When Ca on AlAs(110) is calculated with r²SCAN, the specific interfacial energy is -2.01 J/m².
We ran r²SCAN+rVV10 on orthorhombic magnesium silicon nitride (100) on zircon-type terbium arsenate (110) and found that its work of interfacial separation is 1.86 J/m², its minimum distance across the interface d_min is 1.59 Å and its interfacial dipole shift is -0.97 eV.